Calculated properties

When tetragonal Ta2Nb2CN3 (I4/mmm) (-1.5% (001) biaxial strain) is calculated with PET-OMAD-S (machine-learned potential), the energy relative to the unstrained structure is 11.56 meV/atom and the mean in-plane normal stress in the tension-positive convention is -11.97 GPa. We ran MS2 on alpha-trimagnesium diantimonide (-0.5% (11-20) biaxial strain) and found that its energy relative to the unstrained structure is 0.322 meV/atom and its mean in-plane normal stress in the tension-positive convention is -0.390 GPa. We ran PBE on tetragonal MgCuAsCl (I-4m2) and found that its cell volume per atom is 20 Å3/atom. We ran r²SCAN on MnCoGeO4 (C2/m) and found that its maximum atom-resolved spin moment is 4.480 μB. When monoclinic HfTiMo2Si8 (Pm) is calculated with PBEsol, the cell volume per atom is 14 Å3/atom. We ran r²SCAN on Ga2PAs (P3m1) and found that its theoretical density is 4.744 g/cc, its mean NN distance is 2.388 Å, its a-axis length is 3.930 Å, its unit cell dimension c is 19.26 Å and its average distance from the Ga site to its 4 nearest neighbors is 2.407 Å. We ran PBEsol on NaLi2F3 (P2/m) (-1% biaxial strain in the (010) plane) and found that its distance from sodium to the furthest atom in its first coordination sphere is 2.189 Å and its out-of-plane strain ε_⊥ for the (010) orientation is 0.679 %. When tetragonal EuAg8P4 (I4/m) is calculated with PBE+U, the ΔE_f is 0.0 eV atom⁻¹.